crystal & space group & method & result \\
\hline
CaAu$_{4}$Ge$_{2}$ (calcium gold germanide) & Cmmm & r2SCAN, from the Fermi surface & mean plasma frequency 6.06 eV \\
ScAlCO & P6$_{3}$mc & r²SCAN & Debye mean of the sound speeds 6.61 km/s; highest sound speed in any direction 10.23 km/s; lowest sound speed in any direction 5.70 km/s; acoustic impedance of a polycrystal 35.7 MRayl; least lattice thermal conductivity at 300 K by Cahill's model 1.56 W/(m K) \\